MACE-MPA-0 (machine-learned potential) predicts that a neutral Te vacancy in TeO3 in P6322 (48-atom cell, O-rich) has an energy of formation of 7.25 eV.
r2SCAN meta-GGA gives HgAlGaTe2Se2 in P1, #1 a V/N of 29.6 A^3/atom.
PBEsol+DMFT predicts that PdSe in P42/mmc, #131 has a largest paramagnetic-state d-shell local moment at long times of 0.000 Bohr magnetons, a largest instantaneous d-shell magnetic moment of 0.814 Bohr magnetons and a mass enhancement m*/m of 1.039.
PET-OMAD-S (machine-learned potential) gives the (100) surface of SrZn3 in Pmmn (4.3 Å film) a surface energy of 0.79 J m-2.
TASK gives TaB in P21/m, #11 a DOS within ~0.4 eV of E_F of 0.194 states/eV per atom.
PBEsol+DMFT gives Mn substituting for Co (site 2 of 2) in Co4Pt5Ni in P4/mmm (25% Mn) a largest paramagnetic-state d-shell local moment at long times of 3.885 Bohr magnetons and a largest instantaneous d-shell magnetic moment of 4.001 Bohr magnetons.
BEEF-vdW predicts that a silicon-for-germanium substitution (5-fold site) in Ca2Ir4ZnGe3 in C222, #21 (1 of 9 replaced) has a DOS within ~0.4 eV of E_F of 0.372 states/eV per atom.
PET-OMat-S+D3(BJ) (machine-learned potential) predicts that W3S5Te in Cm, #8 has a V/N of 19.0 A^3/atom.
DFT (PBEsol) predicts that the (11-20) surface of Ni3GeSi in P-6m2 (5.7 Å film) has a DOS within ~0.2 eV of E_F of 0.577 states/eV per atom.
optB88-vdW predicts that an ultrathin sheet of W2Mo3S2Se8 in Cm, #8 (layer count 2) has a calculated band gap of 1.15 eV.
r2SCAN-L gives a slab model of the (100) surface of Rh5Ge3 (thickness ≈ 14 Å, Au substituted for the outermost Rh) a DOS within ~0.2 eV of E_F of 0.523 states/eV per atom.
r2SCAN+rVV10 predicts that a magnesium-for-indium substitution in InAl3PAs3 in Pmm2, #25 (1 of 4 replaced) has a substitutional energy of 0.20 eV.
r2SCAN meta-GGA predicts that Li2Cu2TeO6 in C2/m, #12 has a highest spin magnetic moment among all atomic sites of 0.653 Bohr magnetons.
DFT (PBEsol) gives F substituting for O (site 5 of 6) in K2Cu3Se4O12 in P-1 (1 in 24) a total spin magnetic moment of the cell of 5 Bohr magnetons and a highest spin magnetic moment among all atomic sites of 0.608 Bohr magnetons.
r2SCAN meta-GGA gives a neutral missing silicon atom (site 2 of 2) in SnGeSi2O8 in P2, #3 (relative to the pure elements, supercell of 24 atoms) an energy of formation of 14.13 eV.
HSE12s gives Ir4Pt5 (110) in I4/mmm, #139 (thickness t = 11.7 Å) a calculated band gap of 0.00 eV.
DFT (PBEsol) predicts that an arsenic-for-aluminum substitution in H-phase Ti2AlN (1 of 8 replaced) has a DOS within ~0.4 eV of E_F of 0.436 states/eV per atom.
DFT-LDA gives a gallium-for-copper substitution in stannite-type Cu2HgSiTe4 (1 of 8 replaced) (remark: doubtful: it includes the strain energy of another functional's geometry) a substitutional energy of 1.07 eV.
r2SCAN+rVV10 gives a titanium-for-nickel substitution in CuAl2-type Ta2Ni (1 of 8 replaced) a substitutional energy of 2.00 eV.
HSE06 hybrid DFT predicts that HfZr2C3 (001) in I4/mmm, #139 (thickness t = 13.9 Å) (remark: doubtful: it includes the strain energy of another functional's geometry) has a surface energy of 1.69 J m-2.
HISS gives FrLiZnPo2 in I-4m2 a calculated E_g^dir of 1.532 eV.
HSE06 hybrid DFT gives TaNi2Al5 (100) in I4/mmm, #139 (thickness t = 9.8 Å) (remark: doubtful: it includes the strain energy of another functional's geometry) a surface energy of 1.83 J m-2.
DFT (PBEsol) gives Li substituting for Ga in MgPd2Ga in P4/mmm (1 in 8) a substitutional energy of 0.13 eV.
DFT (PBEsol) gives Hg substituting for Zn in CaZnIn5 in P4/mmm (1 in 4) a substitutional energy of 0.05 eV.